We ran DFT-PBE on zinc on the lithium site in Ga4 Li1 Ru1 (P4/mmm) (1 in 4) and found that its unit-cell parameter a is 4.438 Å, its unit-cell edge length c is 5.376 Å, its average distance from the impurity site to the 10 nearest atoms is 2.647 Å and its change in average atomic volume is 0.910 %.
When selenium on the sulfur site (next to 1 Sn and 2 Zr) in S4 Sn1 Zr1 (Imma) (1 in 16) is calculated with DFT-PBE, the energy of substitution is 0.1 eV.
When the (11-20) surface of Ni2AsBi (P-6m2) (7.6 Å film) is calculated with DFT-PBE, the work function Φ is 4.5 eV.
We ran SevenNet-0 (machine-learned potential) on Ti3Co2NiSiGe2 (Pm) and found that its VRH shear modulus G is 52.57 GPa, its Hill-averaged Young's modulus is 142.6 GPa, its largest normal-mode wavenumber at the simulation cell's Brillouin-zone center is 362.8 cm-1 and its E_mix (ref. Ti3Co2NiSi3 and Ti3Co2NiGe3, both Amm2) is -2.729 meV per atom.
We ran DFT-r2SCAN on tin on the silicon site (next to 9 Si, 2 Ta and 3 W) in Si6 Ta2 W1 (C222) (4.17% Sn) and found that its near-Fermi-level density of states (DOS, window half-width ≈ 0.4 eV) is 0.255 states/eV per atom.
We ran DFT-PBE on tungsten on the hafnium site (12-fold site) in Al2 C2 Ca3 Hf3 (P-4m2) (16.7% W) and found that its near-Fermi-level density of states (DOS, window half-width ≈ 0.4 eV) is 0.461 states/eV per atom.
When the (110) facet of ordered Rb0.5Na0.5Cl0.5I0.5 (P4mm) (6.5 Å film) is calculated with HSE06@PBE, the calculated bandgap is 5.0 eV.
We ran DFT (LDA) on a (100)-oriented film of Ni1 Si2 Ti1 (about 8 Å thick (on the ordered crystal's own axes)) and found that its near-Fermi-level density of states (DOS, window half-width ≈ 0.2 eV) is 0.457 states/eV per atom.